The reaction HfCp(NMe2)3 → C11H22HfN3* + H* (by C-H scission; HfCp(NMe2)3 = (cyclopentadienyl)tris(dimethylamido)hafnium) at a full inhibitor layer of 2,2,6,6-tetramethyl-3,5-heptanedione (enol) (bound by Hthd → C11H19O2* + ½ H2; 1.3 per nm²) on bare Cu(111) (1.48 nm² cell) was studied in r2SCAN+rVV10 (remark: not checked against measurements; a product has no bond to the surface, and might desorb; the inhibitors move aside, over an unknown barrier), where its energy change of reaction from isolated reactants to adsorbed products equals 0.14 eV.